Simulation summary

Compound; System; Functional; Remark; Ionization energy shift with respect to the bare film (referenced to the bulk band edge, average of both faces) [eV]
a free-standing (111) film of 5 cation layers cut from polar orthorhombic (Pca21) HfO2; polar axis c, 1×2 cell, with 1 × (OH⁻ added on the positive face and H⁺ added on the negative face) per 90 Å² cell; one-shot HSE06 on r2SCAN+rVV10 orbitals and geometries; "not checked against measurements; sensitive to the arrangement of H"; -0.32
substrate-free ZrO2 film 5 cation layers thick, cut parallel to the (101) plane of the tetragonal P42/nmc crystal; Miller indices referred to a 3.6 × 3.6 × 5.2 Å cell, 6 H2O adsorbed per 45 Å² surface cell on each side; one-shot HSE06 on r2SCAN+rVV10 orbitals and geometries; "not checked against measurements; some molecules are loosely bound and turn easily; sensitive to the arrangement of H"; -1.79